Formula & Case & Theory & Remark & Activation barrier from the separately adsorbed reactants [eV] \\
\hline
reaction Ru(Me-amd)2(CO)2* + O* → Ru(CH3NC(CH3)NCH2)(Me-amd)(CO)2* + OH* on Ru(0001) & Me-amd: N,N'-dimethylacetamidinate & rev-vdW-DF2 & this method missed its lab check & 1.63 \\
the reaction MoBr4* + Si* → MoBr3* + SiBr* on Mo(110) & - & r2SCAN+rVV10//rev-vdW-DF2 & the same calculation in rev-vdW-DF2 missed its lab check; the barrier may be far too high, as the path may not begin at the reactant's lowest pose; only an estimate, as no saddle converged; a reactant or product has no intact minimum & 1.76 \\